compound	symmetry	functional	remark	formation energy [eV/atom]	measured
Cs2TeO4	I-42m, #121	DFT (LDA)	-	-1.54	-
Mg2AsN3	Cmc21	r2SCAN+SOC	doubtful: it includes the strain energy of another functional's geometry	-0.66	-
CsRbThSnS4	P2/m, #10	DFT (r2SCAN)	-	-1.58	-
YKSe2	P-3m1, #164	DFT (LDA)	-	-1.78	-
Cs2RbAlF6	Fm-3m	SevenNet-0 (machine-learned potential)	-	-3.15	-
ordered Sn0.5Ge0.5Pb3	P3m1, #156	PET-MAD-S 1.6 (machine-learned potential)	-	0.21	-
Na2TiF6	P-62m, #189	RPA@r2SCAN	-	-3.16	-
NbCoNiSi2	I-4m2, #119	WC	doubtful: it includes the strain energy of another functional's geometry	-0.60	-
GeO2	Pa-3	DFT (r2SCAN)	-	-1.58	GeO2 (hexagonal, P3121): formation enthalpy -551 kJ/mol (298 K)
ZnVF6	R-3m, #166	DFT (PBEsol)	-	-2.31	-
AgIn3	P4/mmm, #123	PBEsol+D3(BJ)	doubtful: it includes the strain energy of another functional's geometry	0.01	-
ScZn4Al	F-43m	hybrid DFT (HSE06)	-	-0.10	-
AgTl2AsTe2	I-4m2	PET-MAD-S 1.6 (machine-learned potential)	-	-0.11	-
CuAlCl4	I-4, #82	SOGGA	-	-1.15	-
ScLu3Zr2	P-62m, #189	optB88-vdW	doubtful: it includes the strain energy of another functional's geometry	0.02	-
Sr2CdB2O6	C2/m, #12	DFT (r2SCAN)	-	-2.72	-
TaSn2	I4/mcm, #140	WC	-	-0.02	-
KY2NbO6	C2/m	DFT (PBEsol)	-	-3.11	-
Ta2TiN3	Amm2, #38	SevenNet-0 (machine-learned potential)	-	-1.22	-
Rb2HfFBr5	I4mm, #107	DFT (PBEsol)	-	-2.04	-
ZrNiCu4	F-43m, #216	PET-OMat-S (machine-learned potential)	-	-0.14	-
LaAu2Cd	Fm-3m, #225	DFT (r2SCAN)	-	-0.71	-
Re3S5Te	Cm, #8	mBEEF	doubtful: it includes the strain energy of another functional's geometry	-0.08	-
SrMgGa2	Fm-3m, #225	DFT (LDA)	-	-0.30	-